{"compound": "orthorhombic CoGa₃", "space_group": "Pnma, #62", "method": "r²SCAN", "average interband ε₂ between 800 and 2500 nm": 27}
{"compound": "orthorhombic Au₆Mg₅Ni", "space_group": "Immm, #71", "method": "r²SCAN", "average interband ε₂ between 800 and 2500 nm": 42}
{"compound": "tetragonal CCr₂LaSi₂", "space_group": "P4/mmm, #123", "method": "r²SCAN", "average interband ε₂ between 800 and 2500 nm": 32}
{"compound": "hexagonal Ge₃NTi₅", "space_group": "P6₃/mcm, #193", "method": "r²SCAN", "average interband ε₂ between 800 and 2500 nm": 29}